DFT results

the reaction chd* → cyclo[CH2CHCHCHCHCH]* + H* on Ru(0001) precovered with 2.5 acac per nm² (1.59 nm² cell, acac: acetylacetonate, chd: 1,3-cyclohexadiene) was studied in optB88-vdW//rev-vdW-DF2 (remark: the same calculation in rev-vdW-DF2 missed its lab check on clean surfaces' barriers; the clean surface's cell may differ in width), where its transition-state energy relative to that on the clean surface, both referenced to the gas phase equals 0.82 eV.
the reaction ScCp3* → Sc(cyclo[CCHCHCHCH])Cp2* + H* on Al/Sc-terminated Al3Sc(111) precovered with 3.4 C2H5 per nm² (slab area 2.03 × 10⁻¹⁴ cm² per cell) was studied in optB88-vdW//rev-vdW-DF2 (remark: the same calculation in rev-vdW-DF2 missed its lab check on clean surfaces' barriers; the surface itself rearranges; the layer rearranges into a higher form than its reference, and a lower one may exist), where its transition-state energy relative to that on the clean surface, both referenced to the gas phase equals 0.37 eV.
the reaction RhCl(CO)2* + H* → Rh(CO)2* + HCl* on Si-terminated MnP-type RhSi(011) (axes b < a < c) precovered with 12.6 H per nm² (slab area 1.58 × 10⁻¹⁴ cm² per cell) was studied in optB88-vdW//rev-vdW-DF2 (remark: the same calculation in rev-vdW-DF2 missed its lab check on clean surfaces' barriers), where its transition-state energy relative to that on the clean surface, both referenced to the gas phase equals 1.54 eV.
N(CH3)2(ads) → CH3NCH2(ads) + H(ads) on Mo3Si(110) (Si termination, N precoverage 14.8 nm⁻²) (slab area 1.35 × 10⁻¹⁴ cm² per cell) was studied in optB88-vdW//rev-vdW-DF2 (remark: the same calculation in rev-vdW-DF2 missed its lab check on clean surfaces' barriers; the layer has a lower arrangement that the search missed; the surface itself rearranges; counts from the reactant's rearranged layer; may include a further rebuilding of the surface), where its transition-state energy relative to that on the clean surface, both referenced to the gas phase equals -1.12 eV.
the reaction SiH3CH3* → SiH2CH3* + H* on Si-terminated C54-TiSi2(111) precovered with 3.9 (Cp) per nm² (1.82 nm² cell) was studied in rev-vdW-DF2 (remark: this method missed its lab check on clean surfaces' barriers; the layer has a lower arrangement that the search missed; it binds differently on the clean surface; the clean surface's cell may differ in width; the clean surface's value is doubtful), where its transition-state energy relative to that on the clean surface, both referenced to the gas phase equals 0.92 eV.
the reaction Rh(C2H4)2(acac)* → Rh(CH3C(O)CHC(CH2)O)(C2H4)2* + H* on Rh(211) precovered with 4.5 Si per nm² (1.78 nm² cell, acac: acetylacetonate) was studied in RPBE//rev-vdW-DF2 (remark: it binds differently on the clean surface), where its transition-state energy relative to that on the clean surface, both referenced to the gas phase equals 0.37 eV.
the decomposition of surface-bound Si2Cl6 to surface-bound SiCl2SiCl3 and Cl on Si-terminated IrSi(011) (b < a < c) bearing an F precoverage of 5.1 per nm² (slab area 1.57 × 10⁻¹⁴ cm² per cell) was studied in RPBE//rev-vdW-DF2 (remark: the saddle has no imaginary mode on a rigid slab; it binds differently on the clean surface), where its transition-state energy relative to that on the clean surface, both referenced to the gas phase equals 1.55 eV.
Within optB88-vdW//rev-vdW-DF2, CH3CH2OH* → CH2CH2OH* + H* on Ir(111) at an hfac precoverage of 1.9 nm⁻² (1.61 nm² cell, hfac: hexafluoroacetylacetonate) (remark: the same calculation in rev-vdW-DF2 missed its lab check on clean surfaces' barriers; the clean surface's cell may differ in width) is found to have a transition-state energy relative to that on the clean surface, both referenced to the gas phase of -0.33 eV.
TaBr5(ads) → TaBr4(ads) + Br(ads) on TaSi2(10-12) (Si termination, Cl precoverage 7.9 nm⁻²) (slab area 1.53 × 10⁻¹⁴ cm² per cell) was studied in optB88-vdW//rev-vdW-DF2 (remark: the same calculation in rev-vdW-DF2 missed its lab check on clean surfaces' barriers; the surface itself rearranges; counts from the reactant's rearranged layer; the top may be too high, as its layer is in a higher form than the reactant's; may include a further rebuilding of the surface; the clean surface was searched harder than the layer; it binds differently on the clean surface), where its transition-state energy relative to that on the clean surface, both referenced to the gas phase equals 2.31 eV.
Within rev-vdW-DF2, the reaction NiCp(NO)* + H* → Ni(NO)* + CpH* on Si-terminated NiSi2(111) precovered with 7.8 H per nm² (slab area 1.15 × 10⁻¹⁴ cm² per cell) (remark: this method missed its lab check on clean surfaces' barriers; the surface itself rearranges; the layer rearranges into a higher form than its reference, and a lower one may exist; the clean surface was searched harder than the layer; DFT didn't follow the whole path; it binds differently on the clean surface) is found to have a transition-state energy relative to that on the clean surface, both referenced to the gas phase of 0.61 eV.
Within rev-vdW-DF2, the reaction Al(CH3)2Cl* → Al(CH3)Cl* + CH3* on Al/Co-terminated CoAl(110) precovered with 6.6 CO per nm² (slab area 0.91 × 10⁻¹⁴ cm² per cell) (remark: this method missed its lab check on clean surfaces' barriers; the saddle has no imaginary mode on a rigid slab; the layer rearranges into a higher form than its reference, and a lower one may exist; it binds differently on the clean surface) is found to have a transition-state energy relative to that on the clean surface, both referenced to the gas phase of 0.58 eV.
H2 dissociation (H2* → 2 H*) on Mo(321) with 2.4 preadsorbed Cp ligands per nm² (slab area 1.67 × 10⁻¹⁴ cm² per cell) was studied in rev-vdW-DF2 (remark: this method missed its lab check on clean surfaces' barriers; the layer has a lower arrangement that the search missed; the clean surface's cell may differ in width), where its transition-state energy relative to that on the clean surface, both referenced to the gas phase equals 0.06 eV.